* Nd-substituted wurtzite GaN (25% cation-site substitution), zero pressure, single Ga36Nd12N48 SQS realization, lowest switching path found with all atoms free to move independently, 48 f.u.: r2SCAN+rVV10 (remark: not checked against measurements; the saddle is unconfirmed) ΔE_sw (switching barrier) 71.8 meV per formula unit
* reaction RuCp2* → Ru(Cp)* + (Cp)* on Al-terminated RuAl(100) precovered with 2.5 (Cp) per nm², 1.61 nm² of surface per periodic cell: optB88-vdW//rev-vdW-DF2 (remark: the same calculation in rev-vdW-DF2 missed its lab check on clean surfaces' barriers; only an estimate, as no saddle converged) forward barrier E_a,fwd, referenced to the adsorbed reactant 2.75 eV, E_TS relative to the gas-phase reactant 1.92 eV
* P GB diffusion in fcc Ir (along the Σ3(111)[1-10] STGB): PBEsol (remark: the same calculation in r2SCAN missed its lab check) activation energy for migration of the P–vacancy pair on Ir sites along [1-10] 1.67 eV, activation energy for migration of the P–vacancy pair on Ir sites along [11-2] 1.67 eV
* monoclinic ZrO2 (space group P21/c), O-site F adjacent to Zr-site La, charge 0, on the O site with 3 Zr at 2.05 to 2.16 Å, atom: O with 2 Zr at 1.99 to 2.11 Å and 1 La at 2.25 Å, 2.3 Å from the defect: HSE06 ΔSCF on r2SCAN geometries (remark: such values missed their lab check) oxygen 1s core-electron binding energy minus its value at the same site in the defect-free lattice -0.33 eV, O 1s XPS chemical shift vs. the mean of all oxygen sites in the defect-free crystal -0.58 eV
* amorphous In-Zn oxide (In:Zn = 2:1), O atom (bonded to 3 In and 2 Zn; to 2 In and 2 Zn without the defect; 3.44 Å from the defect) at interstitial H (charge -1; as a hydroxyl; nearest metals Zn at 2.5 Å, Zn at 2.6 Å, In at 2.7 Å, In at 2.8 Å and In at 2.9 Å): r2SCAN (remark: such values missed their lab check; a learned potential made the glass; metals trap two of the electrons, and in HSE06 such forms are almost never as stable as charge +1; includes a lasting rearrangement of the glass) nuclear quadrupole coupling constant C_Q of ¹⁷O -2.04 MHz, quadrupolar asymmetry parameter η_Q 0.46
* bulk SnF4 (space group I4/mmm), etch reaction SnF4(s) + DME(g) → SnF4(DME)(g) (DME = 1,2-dimethoxyethane): RPBE//r2SCAN+rVV10 (remark: only r2SCAN+rVV10 has a lab check's verdict) overall reaction energy per atom removed -0.31 eV
* gas-phase dissociation Rh(iPr-amd)(C2H4) → Rh(iPr-amd) + C2H4, iPr-amd: N,N'-diisopropylacetamidinato: B2GP-PLYP-D3(BJ)//ωB97X-D3(BJ) (remark: not checked against measurements; a ground state's spin is unsure) bond dissociation energy D_0 2.17 eV
* Si(111) surface covered with adsorbed hydrogen, reaction GaCH3(g) + H* → GaH(CH3)* (insertion in a surface bond) at a surface Si atom, cell cross-section 1.15 nm² parallel to the surface: RPBE//r2SCAN+rVV10 (remark: not checked against measurements) E_ads before reaction (negative = bound) 0.26 eV, reaction energy with the separated reactants as the zero of energy, to the product -0.66 eV